Simulation summary

With AM05, we obtain for InGa2AsSb2 (Imm2, No. 44) (+3% uniaxial strain along [001]) a calculated band gap Eg of 0.0 eV. Calculations on TiMo5Ge2 (P-4m2) with HSE06 yield a min. optical phonon freq. at Γ (imag. as negative) of 149.1 cm^-1. Calculations on NiPd2 (I4/mmm, No. 139) (+2% uniaxial strain along [001]) with PBEsol yield a min. optical phonon freq. at Γ (imag. as negative) of 126.7 cm^-1. With PBEsol, we obtain for Zn5CdS4Se2 (P3m1, No. 156) (+6.75% shear strain between [0001] and [11-20]) (remark: without LO-TO splitting) a top zone-centre optical mode of 336 cm^-1.